Simulation summary

| crystal | symmetry | functional | bulk modulus K [GPa] |
|---|---|---|---|
| NiPdSi | Pnma | r²SCAN | 203 |